{"compound": "SrCaSn", "space_group": "P-62m", "method": "r2SCAN meta-GGA", "first-neighbor distance r(Ca–Sn) [angstrom]": 3.22, "first-neighbor distance r(Sr–Sn) [angstrom]": 3.57}
{"compound": "PtBi₃Te", "space_group": "P2₁/m, No. 11", "method": "r²SCAN+rVV10", "first-neighbor distance r(Pt–Bi) [angstrom]": 2.74, "first-neighbor distance r(Bi–Te) [angstrom]": 3.03}
{"compound": "Ag3FeBr2F6", "space_group": "C2", "method": "r²SCAN+U", "first-neighbor distance r(Fe–F) [angstrom]": 1.89, "first-neighbor distance r(Ag–F) [angstrom]": 2.26, "first-neighbor distance r(Ag–Br) [angstrom]": 2.59}
{"compound": "Hf₂RhPt₉", "space_group": "P4/mmm, No. 123", "method": "r2SCAN meta-GGA", "first-neighbor distance r(Hf–Pt) [angstrom]": 2.78, "shortest Pt–Pt distance [angstrom]": 2.81, "first-neighbor distance r(Rh–Pt) [angstrom]": 2.81}
{"compound": "Zr₂AtBr₅", "space_group": "Amm2, No. 38", "method": "r²SCAN+rVV10", "first-neighbor distance r(Zr–Br) [angstrom]": 2.68, "first-neighbor distance r(Zr–At) [angstrom]": 3.00}
{"compound": "Mg₅Pd₂Zn", "space_group": "Pbam, No. 55", "method": "r2SCAN meta-GGA", "first-neighbor distance r(Mg–Zn) [angstrom]": 2.68, "first-neighbor distance r(Mg–Pd) [angstrom]": 2.78}
{"compound": "Sc₂CuGa", "space_group": "Fm3̄m, No. 225", "method": "r2SCAN meta-GGA", "first-neighbor distance r(Sc–Cu) [angstrom]": 2.85, "first-neighbor distance r(Sc–Ga) [angstrom]": 2.85}
{"compound": "FrCeAuS₃", "space_group": "Cmcm, No. 63", "method": "r²SCAN+rVV10", "first-neighbor distance r(Au–S) [angstrom]": 2.42, "first-neighbor distance r(Ce–S) [angstrom]": 2.75, "first-neighbor distance r(Fr–S) [angstrom]": 3.56}
{"compound": "Mg₂CoRh₉", "space_group": "P4/mmm, No. 123", "method": "r2SCAN meta-GGA", "first-neighbor distance r(Co–Rh) [angstrom]": 2.64, "shortest Rh–Rh distance [angstrom]": 2.64, "first-neighbor distance r(Mg–Rh) [angstrom]": 2.68}
{"compound": "La₂Ir₄SnSi₃", "space_group": "P4̄m2, No. 115", "method": "r2SCAN meta-GGA", "first-neighbor distance r(Ir–Si) [angstrom]": 2.39, "first-neighbor distance r(Ir–Sn) [angstrom]": 2.59, "first-neighbor distance r(La–Ir) [angstrom]": 3.20}
{"compound": "K₂Co(OH)₆", "space_group": "R3̄, No. 148", "method": "r²SCAN+U", "first-neighbor distance r(O–H) [angstrom]": 0.97, "first-neighbor distance r(Co–O) [angstrom]": 1.89, "first-neighbor distance r(K–O) [angstrom]": 2.74}
{"compound": "RbZn₄AsP₂", "space_group": "P4/mmm, No. 123", "method": "r2SCAN meta-GGA", "first-neighbor distance r(Zn–P) [angstrom]": 2.40, "first-neighbor distance r(Zn–As) [angstrom]": 2.63, "first-neighbor distance r(Rb–P) [angstrom]": 3.62}
{"compound": "K₂CeSi₃O₉", "space_group": "P6₃/m, No. 176", "method": "r2SCAN meta-GGA", "first-neighbor distance r(Si–O) [angstrom]": 1.61, "first-neighbor distance r(Ce–O) [angstrom]": 2.25, "first-neighbor distance r(K–O) [angstrom]": 2.79}
{"compound": "CdCm₆Si₂S₁₄", "space_group": "P3, No. 143", "method": "r2SCAN meta-GGA", "first-neighbor distance r(Si–S) [angstrom]": 2.09, "first-neighbor distance r(Cd–S) [angstrom]": 2.66, "shortest Cm–S bond length [angstrom]": 2.84}
{"compound": "ReCl₅", "space_group": "P2₁/c, No. 14", "method": "r²SCAN+rVV10", "first-neighbor distance r(Re–Cl) [angstrom]": 2.23}
{"compound": "MgCu₄Zn₈", "space_group": "I4/mmm, No. 139", "method": "r2SCAN meta-GGA", "shortest Cu–Cu distance [angstrom]": 2.46, "first-neighbor distance r(Cu–Zn) [angstrom]": 2.48, "first-neighbor distance r(Mg–Zn) [angstrom]": 2.95}